First-principles data

K$_4$PbI$_6$ (Pbam, orthorhombic), uniaxial [001] strain of +1%
functional: HSE06@PBE
theoretical E$_{gap}$: 3.82 eV